Computed values

We ran SevenNet-0 (machine-learned potential) on Ag_Au in LaYAuZn (F-43m, No. 216) (1 out of 8) and found that its energy of substitution is 1.04 eV.

When the (100) face of CoTe2 (C2/m, No. 12) (slab thickness = 9.6 Å) is calculated with r²SCAN+rVV10, the work function is 4.96 eV.

We ran SOGGA on a neutral Sb-on-Br antisite in CsSrSbBr6 (P312) (27-atom cell) and found that its calculated E_LUMO − E_HOMO is 1.056 eV.

When WPt6Ni (P4/mmm, No. 123) is calculated with PBEsol, the electronic density of states near the Fermi level (within about 0.4 eV) is 1.057 states/eV per atom.

When the (11-20) surface of Au3In3BiSb2 (P3m1) (4.6 Å film) is calculated with PBEsol, the work function is 4.34 eV.

We ran vdW-DF2 on the (100) face of Ag2Te2Se (C2/m, No. 12) (slab thickness = 3.5 Å) and found that its work function is 5.03 eV.

When neutral Ge_Si in ordered Sn0.25Si0.25Ge0.5 (P-4m2, No. 115) (supercell size: 32 atoms, reference: pure elements) is calculated with PET-OMAD-S (machine-learned potential), the formation energy E_f is -0.08 eV.

We ran PBEsol on the (100) face of Au8Ag3 (C2/m, No. 12) (slab thickness = 8.8 Å) and found that its work function is 5.01 eV.

When a (110) slab of EuIn4 (approximately 9 Å thick, with Mg on the outermost In sites) is calculated with HISS, the calculated Eg is 0.00 eV.

When MgAg2GeS4 (I-4, No. 82) is calculated with DSH+SOC, the calculated maximum bandgap in the neighbourhood of the Fermi energy is 3.024 eV and the calculated E_LUMO − E_HOMO is 3.024 eV.

We ran LDA on neutral F_i in Ag5InF8 (I-4, No. 82) (supercell size: 28 atoms, reference: pure elements) (remark: doubtful: it includes the strain energy of another functional's geometry) and found that its formation energy E_f is -1.41 eV.

When the (001) face of Pd2Al (I4/mmm, No. 139) (slab thickness = 14.8 Å) is calculated with PBEsol, the surface formation energy is 1.58 J m-2.